First-principles data

Calculations on the reaction Hf-N + HCl → Hf-Cl + H-N of one molecule with one Hf-N bond in a-Hf2Si2O5N2 (at one 2.01 Å bond picked for a low transition state, with the attacked Hf bonded to 3 O and 2 N, and the leaving N to 4 Hf at angles of 96°, 103° and 151° to the bond, in the product) with r2SCAN+rVV10 (remark: a learned potential made the glass; other bonds change too; the molecule falls apart with no barrier; the attacked bond doesn't fully break) yield a net charge on the attacked Hf by Bader partitioning of 2.48 e, a Bader charge on the leaving N atom of -1.60 e, an AIM charge on the chlorine atom from the reactant molecule of -0.73 e and a QTAIM charge of the transferred H atom of 0.36 e.
Calculations on the reaction Hf-O + HCl → Hf-Cl + H-O of one molecule with one Hf-O bond in a-HfAl2O5 (typical Hf–O bond of 2.27 Å, with 7 O around the attacked Hf and 3 Al plus 1 Hf on the leaving O, at angles of 79°, 100° and 125° to the bond, after reaction) with r2SCAN+rVV10 (remark: a learned potential made the glass; other bonds change too; the molecule falls apart with no barrier) yield a net charge on the attacked Hf by Bader partitioning of 2.60 e, a Bader charge on the leaving O atom of -1.51 e, an AIM charge on the chlorine atom from the reactant molecule of -0.78 e and a QTAIM charge of the transferred H atom of 0.64 e.